DFT-LDA predicts that SiC₃ (No. 9) has a mixing energy relative to Si and C in the Ia3̄ structure of 77.93 meV atom⁻¹. DFT-LDA predicts that Si₇C (No. 146) has a mixing energy relative to Si and C in the Ia3̄ structure of 54.71 meV atom⁻¹.